DFT results

Formula & Space group & System & Functional & Remark & Result \\
\hline
zircon-type hafnium(IV) silicate & - & F–Ti defect pair (F$_{\mathrm{O}}$–Ti$_{\mathrm{Hf}}$), charge 0, spin 1/2, about Cs symmetry, nucleus: Ti with 7 O at 2.01 to 2.33 Å, part of the defect and with the most spin & r²SCAN on HSE06 geometries & transition-metal guests' couplings missed their lab check; much of the isotropic part may be the PAW potential's error; the orbital term is left out, and may be large; in a test radical the isotropic part was over 25% off the all-electron value & isotropic ⁴⁷Ti hyperfine coupling a 24.8 MHz \\
rutile titanium(IV) oxide & No. 136 & Ag substituting for Ti (Ag$_{\mathrm{Ti}}$), charge 0, spin 1/2, about D2h symmetry, nucleus: Ti with 6 O at 1.92 to 2.02 Å, 2.97 Å from the atom with the most spin, mean of 2 alike & DD-PBE0 on HSE06 geometries & hardly checked against measurements for such a metal; this charge is never the stable one & isotropic ⁴⁷Ti hyperfine coupling a 0.79 MHz; axial ⁴⁷Ti hyperfine coupling b (A∥ = a + 2b) 0.22 MHz \\